formula; space group; system; theory; remark; result
β-Si3N4(10-10) with 4.5 NH2 and 4.5 NH per nm²; -; "etch step (*N)2SiF2 + HF(g) + HF(g) → (*N)SiF3 + *NH + HF(g) (HF breaking the Si-N back bond, with a second HF as the proton's relay; once the site has reacted with 1 HF), 1.32 nm² cell"; rev-vdW-DF2//r2SCAN+rVV10; "not checked against measurements; a proton is already shared or passed in the adsorbed state"; co-adsorption energy of both molecules before reaction (negative if bound) -1.85 eV
Ga1 N1; No. 186; titanium on the gallium sublattice at a threading edge dislocation with b = 1/3⟨11-20⟩, Burgers vector 1/3⟨11-20⟩, line along [0001], glide plane (1-100), core structure: 8 ring, one defect per 10.4 Å of line; r2SCAN meta-GGA; "this method missed its lab check in Si; the clean core has a lower form, which was corrected for; the core shifts or is rebuilt, so it depends on the defects' spacing"; binding energy to the dislocation (positive if they attract, charge +1) 0.99 eV
the reaction SiHBr2* → SiBr2* + H* on W(110); -; -; optB88-vdW//rev-vdW-DF2; "the same calculation in rev-vdW-DF2 missed its lab check; a reactant or product has no intact minimum; further bonds break past the saddle"; activation barrier from the adsorbed reactant 0.13 eV
rutile SnO2; -; complex formed by Sn-site Al and O-site F, charge +1, spin 1/2, about Cs symmetry; DD-PBE0 on HSE06 geometries; -; "net spin on all the Al atoms -0.01 electrons; net spin on all the F atoms 0.00 electrons; net spin on all the O atoms 1.02 electrons; net spin on all the Sn atoms -0.01 electrons"
N1 Ti1; No. 225; periodically ordered alloy containing 1 Cu_Ti per 8 Ti lattice sites, neutral Ti7CuN8 cell of symmetry R3m, in tension along [100], other stresses relaxed; DFT (PBEsol); the cell distorts with no load, and only one orientation of that was followed; "true tensile stress (at 1% tensile strain) 3.39 GPa; true tensile stress (at 2.5% tensile strain) 8.42 GPa; true tensile stress (at 5% tensile strain) 15.8 GPa; true tensile stress (at 6.2% tensile strain) 18.3 GPa; true tensile stress (at 7.5% tensile strain) 20.0 GPa; true tensile stress (at 8.8% tensile strain) 21.0 GPa"
HfZrO4; Pc; La on Zr's site next to La on Zr's site, polar orthorhombic phase, Hf and Zr in alternate (001) planes, charge -1, spin 1/2, about C1 symmetry, nucleus: Hf with 7 O at 1.98 to 2.30 Å, 3.97 Å from the atom with the most spin; DD-PBE0 on HSE06 geometries; "this charge is never the stable one; the isotropic part lacks core polarization"; "isotropic ¹⁷⁷Hf hyperfine coupling a 14.5 MHz; axial ¹⁷⁷Hf hyperfine coupling b (A∥ = a + 2b) 5.00 MHz"
fluorinated ZnO(10-10) (wurtzite) with F at 11.9 per nm²; -; "surface F atom (bonded to 3 Zn; 1.8 Å below the adsorbate-free surface's top heavy atom) beside reacted ClF3 (split into ClF2 (on O and Zn) and F (on Zn)), coverage 0.75 per nm²"; r2SCAN+rVV10; "the surface is metastable, as it has a lower form; other products may be lower"; "shortest bond length F-Zn 1.97 Å; longest bond length F-Zn 2.06 Å"
cubic Sc2O3; Ia-3; Li on Sc's site, on the 8a site with 6 O neighbours at a mean 2.12 Å; r2SCAN meta-GGA; -; "Bader charge of the Li atom (defect charge +2) 0.90 e; Bader charge of the Li atom (defect charge -2) 0.91 e"
clean tetragonal W2N(001) with the β-Mo2N structure; -; ordered monolayer of the phosphonic acid C6H7O3P (R-PO(OH)2 → RPO3H* + ½ H2, R = phenyl), 3.64 molecules per nm², 2 per cell; rev-vdW-DF2; -; "mean number of bonds to the surface 2 per molecule; mean bond length from the molecule's O to the surface's W 2.14 Å"
bixbyite In2O3; -; complex formed by In-site Mg and In-site Ti, charge +1, spin 1/2, on the In site with 6 O at a mean 2.18 Å and the In site with 6 O at a mean 2.19 Å, about C1 symmetry, nucleus: Mg with 6 O at 2.07 to 2.48 Å, part of the defect, 2.48 Å from the atom with the most spin; PBEsol on HSE06 geometries; "a lower, rearranged state exists; the isotropic part lacks core polarization"; "isotropic ²⁵Mg hyperfine coupling a 0.61 MHz; axial ²⁵Mg hyperfine coupling b (A∥ = a + 2b) -0.13 MHz"
pristine Si0.5Ge0.5(100) with buckled dimers in a p(2×2) arrangement; -; N atom (bonded to H and 2 C, and to Si of the surface) of intact adsorbed HNMe2, coverage 0.82 per nm²; r2SCAN ΔSCF on r2SCAN+rVV10 geometries; "not checked against measurements; one random arrangement of the alloy"; "core-level N 1s binding-energy shift (relative to N bonded to H and 2 C in gaseous HNMe2) 1.32 eV; initial-state part of the N 1s shift (relative to N bonded to H and 2 C in gaseous HNMe2) 3.96 eV; final-state (screening) part of the N 1s shift (relative to N bonded to H and 2 C in gaseous HNMe2) -2.64 eV"
bare zinc-blende ZnS(110); -; "etch step *SH + *SH → *S + H2S(g) (H2S forming from SH and a neighbouring SH; once the site has reacted with 2 HBr), 1.22 nm² cell"; ωB97M-V//r2SCAN+rVV10; "not checked against measurements; a better way to the gas may need less"; desorption energy of the gaseous product 0.92 eV
MgZn3Se4; P-43m; W on Mg's site, an ordered alloy, with the pure elements as reservoirs; r2SCAN with HSE06 band edges; not checked against measurements; "formation energy with Fermi level in mid gap 5.03 eV; most stable charge with Fermi level in mid gap 2 e"
Al2 Cu1; No. 140; random distribution of Ag on the Al sublattice, 11.9 per 100 lattice sites, or 18% of the Al sites; DFT (PBEsol); -; "typical distance from Ag to the nearest Ag 2.93 Å; typical distance from Ag to the nearest Cu 2.67 Å; typical distance from Ag to the nearest Al 2.66 Å; typical distance from Cu to the nearest Cu 2.36 Å; typical distance from Cu to the nearest Al 2.52 Å; typical distance from Al to the nearest Al 2.74 Å"
N-incorporated SiO2 on Si(001); -; "Si atom (bonded to 2 N at 1.73 to 1.75 Å and 2 Si at 2.34 to 2.36 Å; bonded to the added N; 1.2 Å into the Si from the interface) at a regular Si-Si bond with added NH (charge 0; 0.8 Å into the Si from the interface) in a stack"; r2SCAN ΔSCF on HSE06 geometries; "atoms' shifts narrowly missed their lab check; one small model of the interface; the frozen core made Si's shifts 12% too large in test molecules"; core-level Si 2p binding-energy shift (relative to the mean line inside the Si without the defect) 1.13 eV
solid Se2Cl2; -; molecular crystal, space group P21/c, 4 formula units per primitive cell; PBE0-D4//rev-vdW-DF2; "the same calculation in rev-vdW-DF2 missed its lab check on differences between like compounds; melting and decomposition are ignored; the crystal's bond lengths may be wrong, to judge by measurements"; "log10 of the vapor pressure in Pa (-25 °C) 0.8; log10 of the vapor pressure in Pa (25 °C) 3.1; log10 of the vapor pressure in Pa (75 °C) 4.7; sublimation temperature at a vapor pressure of 1 Torr 275 K"
CH3 on Co/Si-terminated CoSi(100) in the presence of preadsorbed CO (3.4 × 10¹⁴ cm⁻²); -; 1.17 nm² cell; rev-vdW-DF2; this method missed its lab check on clean surfaces; "adsorption energy (negative if bound) -2.49 eV; change in adsorption energy from the clean surface (positive if weaker) -0.19 eV"
IrAl; Pm-3m; Br trapped at a vacancy of Ir, Br next to 8 Al and 5 Ir; r2SCAN meta-GGA; "not checked against measurements; the real crystal is probably full of vacancies, unlike this ideal one; the small cell strains the interstitial, raising its energy"; "binding energy of interstitial Br to the vacancy (positive if they attract, without zero-point energy) 5.38 eV; binding energy of interstitial Br to the vacancy (positive if they attract, with zero-point energy) 5.41 eV"
C_O + H near the interface of amorphous HfO2 on amorphous InGaZnO4; -; 6.7 Å into the amorphous InGaZnO4 from interface 1; r2SCAN meta-GGA; "one site in one model; one charge is only metastable; the glass itself may hold the carrier; the passivant doesn't stay bonded at the defect; includes a wider rearrangement of the stack; an unsure charge correction; its depth differs with its charge; the same calculation in HSE06 missed its lab check"; "transition level above valence band of amorphous InGaZnO4 (+4/+3) -0.61 eV; transition level above valence band of amorphous InGaZnO4 (+3/+2) 2.00 eV"
complex formed by Nb(CH3)3Cl2 and SiH3N(CH3)2 in the gas phase before they exchange ligands to produce Nb(N(CH3)2)(CH3)2Cl2 and SiH3CH3; -; singlet; ωB97X-D3(BJ); -; "Si-C distance (bond that the reaction forms) 3.86 Å; Si-C Mayer bond order (bond that the reaction forms) 0.00"
amorphous gallium-zinc oxide (1:5 Ga:Zn); -; "O atom (bonded to 2 Ga and 1 Zn; 2.99 Å from the defect) at an O vacancy holding two H (charge 0; as two H on metals; the missing O was bonded to 2 Ga and 1 Zn; nearest metals Ga at 1.8 Å, Zn at 2.0 Å, Ga at 2.8 Å, Zn at 3.2 Å and Zn at 3.3 Å)"; LAK on r2SCAN geometries; "such values missed their lab check; a learned potential made the glass; includes a lasting rearrangement of the glass"; quadrupole coupling C_Q of ¹⁷O 5.26 MHz
a-InGaZnO (In:Ga:Zn = 3:1:1); -; "In atom (neighbours O at 2.10, 2.16, 2.21, 2.33 and 2.41 Å; H at 1.93 Å; nearest metal Zn at 2.85 Å; 1.93 Å from the defect) at an O vacancy holding one H (charge 0; as H on metal; the missing O was bonded to 2 In and 1 Zn; nearest metals In at 1.9 Å, Zn at 2.0 Å, In at 2.5 Å, Ga at 3.3 Å and In at 3.5 Å)"; HSE06 on r2SCAN geometries; "not checked against measurements; a learned potential made the glass; it may ionize in a larger cell; this method's Ga and In couplings were 30 to 70% too small in two measured radicals; the isotropic part lacks core polarization; this form is never the stable one in HSE06"; "isotropic ¹¹⁵In hyperfine coupling 197 MHz; principal ¹¹⁵In hyperfine value (smallest in size) 186 MHz; principal ¹¹⁵In hyperfine value (middle in size) 188 MHz; principal ¹¹⁵In hyperfine value (largest in size) 217 MHz"
a-InGaZnO (In:Ga:Zn = 2:1:3); -; "In atom (bonded to 5 O; 3.78 Å from the defect) at an O vacancy (charge +2; the missing O was bonded to 1 Ga and 3 Zn; nearest metals Zn at 2.2 Å, Ga at 2.2 Å, Zn at 2.2 Å, Zn at 2.6 Å and Ga at 3.2 Å)"; r2SCAN meta-GGA; "such values missed their lab check, which had only other elements; a learned potential made the glass; includes a lasting rearrangement of the glass"; "quadrupole coupling C_Q of ¹¹⁵In -154 MHz; field-gradient asymmetry η 0.53"
diamond-cubic Ge; No. 227; interstitial Zn atom, at the measured lattice, charge +1, spin 1/2, about Td symmetry, nucleus: Ge with 4 Ge at 2.44 to 2.45 Å, 10.11 Å from the atom with the most spin, mean of 12 alike; HSE06 hybrid DFT; probably depends on the cell's size; "net spin on the atom (in its Voronoi cell) 0.004 electrons; net p spin on the atom (in its PAW sphere) 0.001 electrons"
clean Cu(111); -; Ge atom (bonded to 2 Cl, and to 3 Cu of the surface) of intact adsorbed GeCl2, coverage 1.14 per nm²; RPBE ΔSCF on r2SCAN+rVV10 geometries; "its lab check passed, but had no case like this; a 3p hole stands in for the 3d one; at best metastable, as a reacted form is lower"; core-level Ge 3d5/2 binding energy (from the Fermi level, calibrated to one measured line) 29.82 eV
H interstitial in amorphous In-Al-O (In:Al = 2:1); -; -; DD-PBE0; "a learned potential made the glass; not checked against measurements; some of its traps are shallow in r2SCAN, and may ionise in a larger cell"; standard deviation over sites of the energy as a hydroxyl beside two trapped electrons less that as a hydride (charge -1) 0.48 eV
Se2 W1; -; struck W lattice atom, 2H polytype, bonded to 6 Se, 150-atom cell at 0 K, at r2SCAN+rVV10's lattice, kicked along [-1 0.5 0.5 0.29], 24° from pointing at a bonded neighbour, on a line that passes 1.0 Å from the Se atom 2.3 Å ahead; r2SCAN molecular dynamics; not checked against measurements; energy stored in the relaxed damage (after a recoil of 35.7 eV) 14.31 eV
substitutional Si_(1−x)Be_x (Fd-3m, x = 3.12%, [Be] = 1.5×10²¹ cm⁻³); -; periodic array of neutral dopants, at the undoped r2SCAN lattice, no spin-orbit coupling; LAK on r2SCAN geometries; "not checked against measurements; the band is ill-defined at some k-points"; "band velocity relative to the undoped band's (corrected for the array's band folding, at the Fermi surface) 0.98; spectral weight kept by the unfolded band (at the Fermi surface) 72 %; share of the band on Be (at the Fermi surface) 6.6 %; share of the band on the replaced atom before doping (at the Fermi surface) 3.1 %"
a-AlOF; -; ligand transfer F* + Zn(CH3)2 → CH3* + ZnF(CH3), which hands CH3 to a top Al atom (originally bonded to 4 F and 2 O), 1.39 nm² cell; HSE06-D3(BJ)//r2SCAN+rVV10; "not checked against measurements; one site of one small amorphous model; the starting site has a lower form"; "energy of the most strongly bound state found (relative to the separated reactants) -1.07 eV; reaction energy (from the most strongly bound state found to the separated products) 2.13 eV"
magnesium- and tungsten-codoped wurtzite AlN, with 12.5% and 4.17% of cation sites occupied, respectively; -; stress-free, one quasi-random Al40Mg6W2N48 cell; HSE06 on r2SCAN+rVV10 geometries; this method missed its lab check; theoretical band gap (counting any defect levels) 2.48 eV
F on O's site in amorphous Ga-Zn oxide (Ga:Zn = 1:1); -; mean over 3 sites with 1 Ga + 2 Zn around the defect's anion, Fermi level at the conduction band minimum, against ½F2 and ½O2; HSE06 hybrid DFT; "a learned potential made the glass; not checked against measurements; some of its traps are shallow in r2SCAN, and may ionise in a larger cell"; formation energy (charge -1) 0.11 eV
hydrogen-terminated 4H-SiC(0001) with one Si-H bond per top-layer Si atom; -; etch step (*C)3Si• + PF5(g) → (*C)3SiF + PF4(g) (the dangling bond taking F from PF5), 0.98 nm² cell; r2SCAN+rVV10; on the hexagonally stacked one of this polytype's two terraces; "highest occupied level of the slab (before the step, relative to vacuum) -5.37 eV; lowest unoccupied level of the slab (before the step, relative to vacuum) -3.63 eV; change in the cell's outward dipole (at the transition state, from the surface before the step) -0.32 e Å"